First-principles data

a shorted capacitor of wurtzite Al0.67Sc0.33N (0001) between Mo(110) electrodes (8 cation planes thick, ordered alloy with zigzag chains of the rarer cation, bcc Mo strained to fit the film, abrupt single-domain model, with 1/3 N removed for each outermost cation at its top interface, polarized away from the top interface) was studied in LDA on r2SCAN+rVV10 geometries (remark: not checked against measurements; includes any change in the interface's reconstruction), where its energy change from the stoichiometric interface (relative to N2 at 0 K, uncorrected) equals 2.44 eV per N removed.